{"compound": "migration of Si along a Σ3 [1-10](112) symmetric tilt grain boundary in fcc-Rh", "method": "GGA-PBEsol", "remark": "the same calculation in r2SCAN missed its lab check", "activation energy for diffusion along [1-10] (including any defect formation energy) [eV]": 1.94, "activation energy for diffusion along [11-1] (including any defect formation energy) [eV]": 2.41, "activation energy in the easiest direction minus the bulk value [eV]": -1.30, "activation enthalpy of s·δ·Dgb relative to volume diffusion, lowest-energy direction [eV]": -1.72}
{"compound": "Cr diffusion along the (10-12)[1-210] symmetric tilt grain boundary in hcp Ru", "method": "r²SCAN", "remark": "this method missed its lab check", "activation energy for diffusion along [1-210] (including any defect formation energy) [eV]": 3.66, "activation energy for diffusion along [10-1-1] (including any defect formation energy) [eV]": 4.12}
{"compound": "migration of N along a Σ3 [1-10](112) symmetric tilt grain boundary in fcc-Cu", "method": "RPBE", "remark": "the same calculation in r2SCAN missed its lab check", "activation energy for diffusion along [1-10] (including any defect formation energy) [eV]": 0.32, "activation energy in the easiest direction minus the bulk value [eV]": -0.54, "activation enthalpy of s·δ·Dgb relative to volume diffusion, lowest-energy direction [eV]": -0.83}
{"compound": "hafnium grain-boundary diffusion along the CSL Σ5 (210)[001] symmetric tilt boundary in face-centred cubic iridium", "method": "r²SCAN", "remark": "this method missed its lab check", "activation energy for diffusion along [001] (including any defect formation energy) [eV]": 3.04, "activation energy for diffusion along [1-20] (including any defect formation energy) [eV]": 3.60}